First-principles data

Crystal, Space group, Method, Result
orthorhombic Ra2Cu3O5, Cmmm, r²SCAN+U with independent particles and r²SCAN+U's gap, high-frequency dielectric constant ε∞ in the independent-particle approximation 6.48; linear absorption coefficient at a wavelength of 589 nm 23.16 per μm; maximum theoretical power conversion efficiency (PCE) of a solar absorber layer 30 nm thick 13.8 %
tetragonal TiTaO4, I41md, r²SCAN+U with independent particles and r²SCAN+U's gap, high-frequency dielectric constant ε∞ in the independent-particle approximation 5.53; linear absorption coefficient at a wavelength of 589 nm 5.88 per μm; maximum theoretical power conversion efficiency (PCE) of a solar absorber layer 50 nm thick 6.3 %
triclinic GdAl22O34, P-1, r²SCAN with independent particles and HSE06's gap, high-frequency dielectric constant ε∞ in the independent-particle approximation 2.81; maximum theoretical power conversion efficiency (PCE) of a solar absorber layer 30 nm thick 1.39 %; linear absorption coefficient at a wavelength of 589 nm 0.00 per μm